DFT results

crystal	case	functional	remark	overall ESR hyperfine broadening from In, Ga and H nuclei (standard deviation σ) [mT]	standard deviation of the full EPR spectrum due to In, Ga and H hyperfine splittings excluding the largest-contributing nucleus [mT]	spin participation number divided by the number of atoms in the cell (N ≈ 170)
a-InGaZnO$_{4}$ model prepared by cooling at 3 K/ps	O vacancy (charge +1; the missing O was bonded to 3 Ga; nearest metals Ga at 1.9 Å, Ga at 1.9 Å, Ga at 2.2 Å, Ga at 2.9 Å and Zn at 3.4 Å)	DFT-r2SCAN	not checked against measurements; a learned potential made the glass; this form is never the stable one in HSE06	55.1	10.5	0.048